First-principles data

DFT (LDA) run on Sn3Ge2 (Cm), Sb substituting for Ge (next to 3 Ge and 1 Sn), 1 in 12 (remark: doubtful: it includes the strain energy of another functional's geometry) finished: energy of substitution = 0.3 eV
DFT (LDA) run on SnGeO4 (Pmmm), Sb substituting for Sn (site 2 of 2), 1 in 6 (remark: doubtful: it includes the strain energy of another functional's geometry) finished: energy of substitution = 2.3 eV
r2SCAN+SOC run on hexagonal Ti2InN (P63/mmc), substitutional selenium impurity at the nitrogen site (Se_N), site fraction 1/8 finished: energy of substitution = 3.9 eV
DFT-r2SCAN run on Mo, substitutional cadmium impurity (Cd_Mo), site fraction 1/32 (remark: doubtful) finished: energy of substitution = 1.5 eV